compound; system; method; remark; quadrupole coupling C_Q of ¹⁷O [MHz]
InGaZnO4 quenched into the amorphous state at 3 K ps⁻¹; "O atom (bonded to 1 Ga and 2 Zn; 3.32 Å from the defect) at an O vacancy (charge 0; the missing O was bonded to 2 In and 1 Ga; nearest metals Ga at 1.5 Å, In at 1.8 Å, In at 2.4 Å, Zn at 3.2 Å and Zn at 3.2 Å)"; LAK on r²SCAN geometries; "such values missed their lab check; a learned potential made the glass"; 3.41